Simulation summary

Task: estimate the r2SCAN+rVV10 result for a bilayer of WSiGeN4 (N-Si-N-W-N-Ge-N from the bottom) on MoSi2N4 with its upper layer shifted 7/12 of the cell's long diagonal from AbBcBbA AbBcBbA stacking (sites lettered from the bottom, anions in capitals, strained to a common lattice, AbBcBbA BcCaCcB is at 1/3) (remark: not checked against measurements).
Answer: E − E(AbBcBbA BcCaCcB) 7.37 meV per unit cell, distance from the top atomic plane of the lower layer to the bottom atomic plane of the upper layer 3.040 Å and electrostatic potential offset between vacuum plateaus (top minus bottom) -650.5 mV

Task: estimate the DFT-LDA result for a bilayer of MoSiGeN4 (N-Ge-N-Mo-N-Si-N from the bottom) on MoSi2N4 midway between AbBcBbA BcCaCcB and AbBcBbA CaAbAaC stacking (atomic planes listed from the bottom, A/B/C for anions, layers strained to share one in-plane unit cell) (remark: not checked against measurements).
Answer: E − E(AbBcBbA BcCaCcB) 13.36 meV per unit cell, distance from the top atomic plane of the lower layer to the bottom atomic plane of the upper layer 3.035 Å and electrostatic potential offset between vacuum plateaus (top minus bottom) 570.9 mV

Q: What does optB86b-vdW give for a parallel bilayer of WSi2N4 midway between AbBcBbA BcCaCcB and AbBcBbA CaAbAaC stacking (at -4% biaxial strain, sites lettered from the bottom, anions in capitals) (remark: not checked against measurements)?
A: The E − E(AbBcBbA BcCaCcB) is 8.51 meV per unit cell and the distance from the top atomic plane of the lower layer to the bottom atomic plane of the upper layer is 3.053 Å.

Task: estimate the HSE06-D3(BJ) on r2SCAN+rVV10 geometries result for a bilayer of WSiGeN4 (N-Si-N-W-N-Ge-N from the bottom) in AbBcBbA CaAbAaC stacking (atomic planes listed from the bottom, A/B/C for anions and a/b/c for cations) (remark: not checked against measurements; sensitive to the layer spacing, which this method didn't relax).
Answer: E − E(AbBcBbA BcCaCcB) -7.61 meV per unit cell